Sr2CoGaN (space group P4/mmm) was studied in r2SCAN, where its perceptual lightness L* equals 69, its colour parameter a* equals -4, its b* equals -1 and its chroma C* equals 4.

Au5Cu2La4 (space group P2/m) was studied in r2SCAN, where its perceptual lightness L* equals 77, its colour parameter a* equals 3, its b* equals 12 and its chroma C* equals 12.